{"compound": "orthorhombic Y₂Zn₃Ge (001)", "space_group": "Fmmm, orthorhombic", "system": "outermost layer ZnGe, subsurface 2 Zn and, on the other side, outermost layer 2 Y, subsurface ZnGe", "method": "DFT-r2SCAN", "surface energy γ̄ (mean of top and bottom surfaces) [J m-2]": 1.62, "average tensile surface stress (τ11 + τ22)/2 [N/m]": 0.0}
{"compound": "tetragonal SrMnCuGe₂ (101)", "space_group": "I4̄m2, tetragonal", "system": "outermost layer Mn, subsurface Ge and, on the other side, outermost layer Sr, subsurface Cu", "method": "DFT-r2SCAN", "surface energy γ̄ (mean of top and bottom surfaces) [J m-2]": 1.11, "average tensile surface stress (τ11 + τ22)/2 [N/m]": 0.6}